Simulation summary

r2SCAN+rVV10 gives Cl2 adsorbed on H-terminated Si(100)-(2×1) with one H per dimer atom (not dissociated, surface concentration 0.85E14 cm-2) (remark: at best metastable, as a reacted form is lower in r2SCAN+rVV10) a net Bader charge on the adsorbate of -0.10 e and a vacuum level shift on adsorption of 0.19 eV. r2SCAN meta-GGA predicts that an In atom (neighbours O at 2.04, 2.09, 2.10, 2.11 and 2.26 Å; nearest metal Zn at 2.85 Å; 6.44 Å from the defect) at an O vacancy holding one H (charge 0; as H on metal; the missing O was bonded to 2 Ga and 2 Zn; nearest metals Ga at 1.7 Å, Zn at 2.5 Å, Ga at 2.9 Å, In at 3.3 Å and Zn at 3.5 Å) in InGaZnO4 in a low-density amorphous state at 5.24 g/cm³ (remark: a learned potential made the glass; this form is never the stable one in HSE06) has a net s spin on the atom (in its PAW sphere) of 0.002 electrons, a net p spin on the atom (in its PAW sphere) of 0.002 electrons and a net d spin on the atom (in its PAW sphere) of 0.001 electrons.